DFT results

Sr₂RuSnO₆ in #123 (5 GPa) was studied in r²SCAN, where its electronic density of states near the Fermi level (within about 0.2 eV) equals 0.190 states/eV per atom, its spin polarization around the Fermi energy equals -96.75 % and its max. atomic spin moment ms equals 1.437 Bohr magnetons.
AlCu in P-6m2 (+1.6% biaxial strain in the (0001) plane) was studied in PBEsol+D3(BJ)-ATM, where its electronic density of states near the Fermi level (within about 0.2 eV) equals 0.246 states/eV per atom, its energy relative to the unstrained structure equals 4.451 meV/atom and its ⟨σ∥⟩ (tension positive) equals 3.467 GPa.
TiPtAl₂ in #225 (uniaxial strain ∥ [110]: +0.5%) was studied in AM05, where its electronic density of states near the Fermi level (within about 0.2 eV) equals 0.849 states/eV per atom, its mean Fermi speed equals 2.472 10⁵ m/s, its spin polarization around the Fermi energy equals 45.87 % and its max. atomic spin moment ms equals 1.275 Bohr magnetons.
Within GGA-PBE, antiperovskite Cr₃PtN (+3.6% isotropic strain within the (111) plane) is found to have an electronic density of states near the Fermi level (within about 0.2 eV) of 1.295 states/eV per atom, a spin polarization around the Fermi energy of 1.70 %, a max. atomic spin moment ms of 0.676 Bohr magnetons, an energy relative to the unstrained structure of 38.41 meV/atom and a ⟨σ∥⟩ (tension positive) of 14.08 GPa.